According to HSE06 hybrid DFT, interstitial Ti in amorphous SiO2 (remark: this method failed its lab check; a learned potential made the glass; HSE06 spreads holes too much in silica) has a standard deviation over sites of the +2/+1 transition level above the valence band edge of 0.29 eV, a standard deviation over sites of the +1/0 transition level above the valence band edge of 0.56 eV and a standard deviation over sites of the +2/0 transition level above the valence band edge of 0.31 eV.